Simulation summary

GGA-PBE run on Sb₄Sn₃Ge₅ (space group P2) (remark: doubtful: the cell and its end members may not have kept one structure) finished: E_mix (ref. SbSn₂ and SbGe₂, both P2) = 8.388 meV per atom
r2SCAN+D4 run on InGaAs₂(112̄0) surface (space group P3m1), 10.5 Å slab finished: calculated min. direct gap = 1.130 eV; vs experiment: Ga0.5In0.5As (alloy, F-43m): band gap = 0.72 eV (polycrystal, 300 K, direct, n = 5e16 to 2.5e18 cm-3, photoconductivity)
HSE06@PBE run on Ca₂NCl(112̄0) surface (space group R3̄m), 7.2 Å slab finished: ionization energy = 3.5 eV
DFT-LDA run on AlGa7N8 (space group P3m1) (remark: doubtful: it includes the strain energy of another functional's geometry) finished: E_mix (ref. GaN and AlN, both P63mc) = 2.001 meV per atom